DFT results

Formula & Symmetry & Method & Result \\
\hline
Bi₂CdO₄ & #141 & r2SCAN meta-GGA & 2p orbital population per O atom (occupied states) 5.1; band center ε_2p − E_VBM of occupied O states -1.89 eV \\
HgAsP & #1 & r2SCAN meta-GGA & 5d orbital population per Hg atom (occupied states) 9.9; band center ε_5d − E_VBM of occupied Hg states -6.82 eV; 4s orbital population per As atom (occupied states) 1.8; band center ε_4s − E_VBM of occupied As states -10.69 eV; 4p orbital population per As atom (occupied states) 3.4; band center ε_4p − E_VBM of occupied As states -3.49 eV \\
Ba₈SrPt₄ & #12 & r2SCAN meta-GGA & 5p orbital population per Ba atom (occupied states) 6.0; mean energy of the filled barium 5p states measured from the Fermi level -14.12 eV; 5d orbital population per Pt atom (occupied states) 9.5; mean energy of the filled platinum 5d states measured from the Fermi level -2.88 eV \\
Ca₂Ni₄PtGe₃ & #115 & r2SCAN meta-GGA & 3d orbital population per Ni atom (occupied states) 8.9; mean energy of the filled nickel 3d states measured from the Fermi level -1.98 eV; 5d orbital population per Pt atom (occupied states) 9.1; mean energy of the filled platinum 5d states measured from the Fermi level -3.53 eV; 4s orbital population per Ge atom (occupied states) 1.6; mean energy of the filled germanium 4s states measured from the Fermi level -9.14 eV \\
Rb₂PbNpS₄ & #10 & r2SCAN+rVV10 & 4p orbital population per Rb atom (occupied states) 6.0; band center ε_4p − E_VBM of occupied Rb states -10.86 eV; 6s orbital population per Pb atom (occupied states) 1.9; band center ε_6s − E_VBM of occupied Pb states -6.46 eV; 6p orbital population per Pb atom (occupied states) 1.5; 6d orbital population per Np atom (occupied states) 2.3 \\
K₃Ba₂RuO₆ & #12 & r2SCAN meta-GGA & 2p orbital population per O atom (occupied states) 5.2; band center ε_2p − E_VBM of occupied O states -2.10 eV \\
La₃Zn₄Ge₄ & #71 & r2SCAN meta-GGA & 4s orbital population per Ge atom (occupied states) 1.4; mean energy of the filled germanium 4s states measured from the Fermi level -9.06 eV; 4p orbital population per Ge atom (occupied states) 3.4; mean energy of the filled germanium 4p states measured from the Fermi level -2.97 eV \\
La₂OI₃ & #12 & r2SCAN+rVV10 & 5d orbital population per La atom (occupied states) 1.5; band center ε_5d − E_VBM of occupied La states -3.62 eV; 4f orbital population per La atom (occupied states) 0.2; band center ε_4f − E_VBM of occupied La states -3.19 eV; 2p orbital population per O atom (occupied states) 4.7; band center ε_2p − E_VBM of occupied O states -4.93 eV \\
TiPdAuIn & #216 & r2SCAN meta-GGA & 5s orbital population per In atom (occupied states) 1.2; mean energy of the filled indium 5s states measured from the Fermi level -6.67 eV; 5p orbital population per In atom (occupied states) 2.6; mean energy of the filled indium 5p states measured from the Fermi level -3.51 eV \\
Cu(PF₆)F & #74 & r2SCAN+U & 3d orbital population per Cu atom (occupied states) 9.1; band center ε_3d − E_VBM of occupied Cu states -2.31 eV; 3p orbital population per P atom (occupied states) 0.8; band center ε_3p − E_VBM of occupied P states -6.18 eV; 2p orbital population per F atom (occupied states) 5.6; band center ε_2p − E_VBM of occupied F states -2.82 eV \\
NbCoGa & #194 & r2SCAN meta-GGA & 4p orbital population per Ga atom (occupied states) 2.5; mean energy of the filled gallium 4p states measured from the Fermi level -3.17 eV \\
C₈H₃₂Mg₂N₂O₂₄ & #2 & r2SCAN+rVV10 & 2p orbital population per N atom (occupied states) 3.3; band center ε_2p − E_VBM of occupied N states -3.70 eV; 1s orbital population per H atom (occupied states) 0.4; band center ε_1s − E_VBM of occupied H states -6.76 eV; 2p orbital population per C atom (occupied states) 2.0; band center ε_2p − E_VBM of occupied C states -5.41 eV \\